Calculated properties

PBEsol predicts that a neutral Zn-on-Cu antisite (Zn_Cu) (site 2 of 2) in kesterite Cu2ZnSiSe4 (supercell size: 32 atoms) has a mean outward shift of the defect site's first shell of neighbours of 0.059 Å and a largest shift of a host atom of 0.068 Å.